| Formula | Space group | Functional | Result |
|---|---|---|---|
| C14H13AgN2O10 | P-1 | r2SCAN+rVV10 | Ag 4d orbital occupancy per atom 9.9; silver 4d band centre (filled states only, valence band top at zero) -1.33 eV; C 2p orbital occupancy per atom 2.3; carbon 2p band centre (filled states only, valence band top at zero) -5.55 eV; O 2p orbital occupancy per atom 4.7; oxygen 2p band centre (filled states only, valence band top at zero) -4.39 eV |
| Pu3O5N | C2/c | r2SCAN+U | Pu 6d orbital occupancy per atom 1.4; Pu 6d-band center vs. EF (occupied states) -4.16 eV; Pu 5f orbital occupancy per atom 4.8; Pu 5f-band center vs. EF (occupied states) -1.95 eV; N 2p orbital occupancy per atom 3.6; N 2p-band center vs. EF (occupied states) -2.38 eV |
| Pd8Si | I4/mmm | r2SCAN meta-GGA | Pd 4d orbital occupancy per atom 9.3; Pd 4d-band center vs. EF (occupied states) -2.72 eV; Si 3p orbital occupancy per atom 2.5; Si 3p-band center vs. EF (occupied states) -4.56 eV |
| ScKTe2O8 | C2/c | r2SCAN meta-GGA | Te 5p orbital occupancy per atom 1.3; tellurium 5p band centre (filled states only, valence band top at zero) -5.34 eV; O 2p orbital occupancy per atom 5.0; oxygen 2p band centre (filled states only, valence band top at zero) -2.26 eV |
| PuYNBr3 | C2/m | r2SCAN+rVV10 | Y 4d orbital occupancy per atom 1.5; yttrium 4d band centre (filled states only, valence band top at zero) -3.72 eV; Pu 6d orbital occupancy per atom 1.5; plutonium 6d band centre (filled states only, valence band top at zero) -3.74 eV; Pu 5f orbital occupancy per atom 5.2; plutonium 5f band centre (filled states only, valence band top at zero) -0.82 eV |
| Ti2Ni2Zn | P4/mbm | r2SCAN meta-GGA | Ti 3d orbital occupancy per atom 3.1; Ti 3d-band center vs. EF (occupied states) -2.06 eV; Ni 3d orbital occupancy per atom 8.8; Ni 3d-band center vs. EF (occupied states) -2.54 eV; Zn 3d orbital occupancy per atom 9.9; Zn 3d-band center vs. EF (occupied states) -7.11 eV |
| GaZnNi6 | P4/mmm | r2SCAN meta-GGA | Ni 3d orbital occupancy per atom 8.9; Ni 3d-band center vs. EF (occupied states) -1.90 eV; Zn 3d orbital occupancy per atom 10; Zn 3d-band center vs. EF (occupied states) -7.21 eV; Ga 4s orbital occupancy per atom 1.3; Ga 4s-band center vs. EF (occupied states) -7.56 eV |
| AgLaO3 | R-3c | r2SCAN meta-GGA | O 2p orbital occupancy per atom 4.8; O 2p-band center vs. EF (occupied states) -3.15 eV |
| ZnRh4Hf2Sc | R-3m | r2SCAN meta-GGA | Sc 3d orbital occupancy per atom 1.8; Sc 3d-band center vs. EF (occupied states) -3.22 eV; Hf 5d orbital occupancy per atom 2.9; Hf 5d-band center vs. EF (occupied states) -3.39 eV; Rh 4d orbital occupancy per atom 8.4; Rh 4d-band center vs. EF (occupied states) -3.33 eV |
| Al5Pt3Sr2 | Ibam | r2SCAN meta-GGA | Pt 5d orbital occupancy per atom 9.1; Pt 5d-band center vs. EF (occupied states) -3.78 eV; Al 3p orbital occupancy per atom 2.3; Al 3p-band center vs. EF (occupied states) -3.04 eV |
| SnMgBi2O6 | P2_1/c | r2SCAN meta-GGA | Sn 5p orbital occupancy per atom 0.9; tin 5p band centre (filled states only, valence band top at zero) -4.41 eV; O 2p orbital occupancy per atom 5.1; oxygen 2p band centre (filled states only, valence band top at zero) -2.67 eV |
| AuZn2 | I4/mmm | r2SCAN meta-GGA | Au 5d orbital occupancy per atom 9.8; Au 5d-band center vs. EF (occupied states) -5.25 eV; Zn 3d orbital occupancy per atom 10; Zn 3d-band center vs. EF (occupied states) -7.82 eV |
| ScCs3Sb2Te6 | C2/m | r2SCAN+rVV10 | Sb 5p orbital occupancy per atom 2.6; Te 5s orbital occupancy per atom 1.8; tellurium 5s band centre (filled states only, valence band top at zero) -10.48 eV; Te 5p orbital occupancy per atom 4.7; tellurium 5p band centre (filled states only, valence band top at zero) -1.85 eV |
| AgEu2Si3 | Fddd | r2SCAN meta-GGA | Eu 5d orbital occupancy per atom 1.7; Eu 5d-band center vs. EF (occupied states) -2.94 eV; Eu 4f orbital occupancy per atom 6.8; Eu 4f-band center vs. EF (occupied states) -0.29 eV; Ag 4d orbital occupancy per atom 9.7; Ag 4d-band center vs. EF (occupied states) -5.71 eV |
| Ag3Bi3AlS8 | R-3m | r2SCAN meta-GGA | Ag 4d orbital occupancy per atom 9.8; Ag 4d-band center vs. EF (occupied states) -3.45 eV; Bi 6s orbital occupancy per atom 1.9; Bi 6s-band center vs. EF (occupied states) -10.39 eV; Bi 6p orbital occupancy per atom 2.2; Al 3p orbital occupancy per atom 1.7 |
| Hf15SiO32 | P1 | r2SCAN meta-GGA | Hf 5d orbital occupancy per atom 1.7; hafnium 5d band centre (filled states only, valence band top at zero) -3.40 eV; Si 3p orbital occupancy per atom 0.9; silicon 3p band centre (filled states only, valence band top at zero) -4.41 eV; O 2p orbital occupancy per atom 4.9; oxygen 2p band centre (filled states only, valence band top at zero) -2.42 eV |
| Al4PdIr3 | P4/mmm | r2SCAN meta-GGA | Ir 5d orbital occupancy per atom 8.2; Ir 5d-band center vs. EF (occupied states) -3.95 eV; Pd 4d orbital occupancy per atom 9.3; Pd 4d-band center vs. EF (occupied states) -4.60 eV; Al 3p orbital occupancy per atom 2.1; Al 3p-band center vs. EF (occupied states) -5.41 eV |
| RuNi3Y2As4 | P-4m2 | r2SCAN meta-GGA | As 4s orbital occupancy per atom 1.6; As 4s-band center vs. EF (occupied states) -12.24 eV; As 4p orbital occupancy per atom 3.7; As 4p-band center vs. EF (occupied states) -4.76 eV |
| MoTiB | Cmcm | r2SCAN meta-GGA | Ti 3d orbital occupancy per atom 2.8; Ti 3d-band center vs. EF (occupied states) -2.07 eV; Mo 4d orbital occupancy per atom 5.2; Mo 4d-band center vs. EF (occupied states) -2.24 eV; B 2p orbital occupancy per atom 2.6; B 2p-band center vs. EF (occupied states) -3.68 eV |
| CuY2Se4 | P2_1/m | r2SCAN meta-GGA | Y 4d orbital occupancy per atom 1.8; Cu 3d orbital occupancy per atom 9.7; Cu 3d-band center vs. EF (occupied states) -3.03 eV; Se 4p orbital occupancy per atom 4.7; Se 4p-band center vs. EF (occupied states) -3.71 eV |
| Pa2NHSe2 | Ibam | r2SCAN meta-GGA | H 1s orbital occupancy per atom 1.0; H 1s-band center vs. EF (occupied states) -5.13 eV; Se 4p orbital occupancy per atom 4.3; Se 4p-band center vs. EF (occupied states) -3.76 eV |
| C14H10IN3O2 | P-1 | r2SCAN+rVV10 | C 2p orbital occupancy per atom 2.8; carbon 2p band centre (filled states only, valence band top at zero) -4.80 eV; H 1s orbital occupancy per atom 0.7; hydrogen 1s band centre (filled states only, valence band top at zero) -5.84 eV; O 2p orbital occupancy per atom 4.3; oxygen 2p band centre (filled states only, valence band top at zero) -3.73 eV |
| Bi2Pd6P | Fm-3m | r2SCAN meta-GGA | P 3p orbital occupancy per atom 3.4; P 3p-band center vs. EF (occupied states) -5.25 eV |
| Cs3RbAg2F9 | P-3m1 | r2SCAN meta-GGA | F 2p orbital occupancy per atom 5.7; fluorine 2p band centre (filled states only, valence band top at zero) -2.81 eV |